Compound  System  Functional  Remark  Energy of the crystal that it was cut from relative to the bulk monoclinic (P21/c) phase [meV per cation]
polar o-phase (Pca21) HfO$_{2}$ (001) film with 6 layers of metal ions and vacuum on both sides  polar axis c, in-plane lattice relaxed, with areas as cut, bare, faces named by its polarization as cut  HSE06 on r2SCAN+rVV10 geometries  not checked against measurements  72.4